Simulation summary

formula & case & method & remark & minimum O–Mo bond length [Å] & longest O-Mo bond distance [Å] & surface–adsorbate O–Si bond length [Å] \\
\hline
Mo(110) surface with a 1/2 ML (2×1) oxygen overlayer in threefold sites & surface O atom (bonded to 3 Mo, and to Si of the adsorbate; 0.3 Å above the adsorbate-free surface's top heavy atom) beside the adsorbed product of the step SiMe3(NMe2) → SiMe3* + NMe2*, at a coverage of 0.89/nm² & r2SCAN+rVV10 & the product may have lower forms & 2.12 & 2.31 & 1.71 \\